DFT results

1. Ta–ligand bond scission in Ta(CH3C(CH2)CH3)(CH3)3Cl* giving Ta(CH3)3Cl* + CH3C(CH2)CH3* over Al-terminated Al3Ta(110): RPBE//rev-vdW-DF2 (remark: this method puts whole depositions too far uphill) reaction energy for separately adsorbed reactants and products -1.47 eV